DFT (PBEsol) predicts that Al₂RbCsAs₂O₇ (space group Imm2) has an excess enthalpy over a mechanical mixture of Imm2 Cs₂Al₂As₂O₇ and Imm2 Rb₂Al₂As₂O₇ of -0.539 meV/atom.